Computed values

* Au₂Ga₂Sn [No. 194], aluminum atom occupying a gallium lattice site, substituted fraction x = 1/12: r2SCAN meta-GGA density of electronic states g(E) within roughly 0.4 eV on either side of the Fermi level 0.288 states/eV per atom
* TiMnO4 [Cccm], neutral O vacancy (next to 1 Mn and 2 Ti), 36-atom cell: r2SCAN meta-GGA calculated largest eigenvalue gap in the neighborhood of the Fermi level 1.116 eV, calculated energy gap between occupied and unoccupied states 0.021 eV
* Ti₂RuNiSb₂ [No. 122]: GGA-PBEsol (remark: without LO-TO splitting) highest Γ-point phonon frequency 287 1/cm
* SmOF [R-3m], (0001) surface, 6.4 Å film: SevenNet-l3i5 (machine-learned potential) surface energy σ 0.9 J/m^2
* Mg₂Pb₂SnS₅ [No. 160]: HSE06 hybrid DFT unit cell dimension a 3.966 Å, unit-cell parameter c 49.65 Å, mass per unit volume 5.465 g/cm³, mean nearest-neighbor separation 2.770 Å, closest atom–atom distance 2.673 Å
* In₅NP₄(112̄0) slab [No. 160], film 4.0 angstroms in thickness: HISS electron affinity 3.4 eV
* RbLi2InCl6 [R-3], neutral Cl vacancy, 30-atom cell, from the pure elements: r2SCAN meta-GGA E_f 3.3 eV
* NiSe [R-3m], sheet, 1 layer: HSE06+D3(BJ) (remark: doubtful: it includes the strain energy of another functional's geometry) enthalpy of formation 0.0 eV/atom
* MgInF₅ [No. 15], neutral fluorine vacancy (site 1 of 3), 28 atoms per supercell: HSE06 hybrid DFT (remark: doubtful: differences from other cells or methods may come from unequal k-meshes, smearings or other settings) max. atomic spin moment ms 0.153 μ_B
* Pd₂NiAu(112̄0) slab [No. 166], film 5.5 angstroms in thickness: AM05 work function Φ 4.7 eV
* Cu₂GeSTe₂ [No. 44]: PET-MAD-S 1.6 (machine-learned potential) mean atomic volume 24 Å3/atom
* Ga₄As₃Sb [No. 8]: r2SCANh+SOC calculated largest eigenvalue gap in the neighborhood of the Fermi level 0.200 eV, calculated energy gap between occupied and unoccupied states 0.200 eV; vs experimental value: GaAs0.75Sb0.25 (alloy, F-43m): band gap = 1.08 eV (film, 300 K, photoemission)